DFT results

calciotantite (Ta₄CaO₁₁)
functional: revPBE
electronic dielectric constant: 5.14